Calculated properties

At the r²SCAN+rVV10 level, SnCdSeTe (Pmc21, orthorhombic) (with the lattice vectors of SnGeSeTe) shows a calculated band gap of 0.00 eV.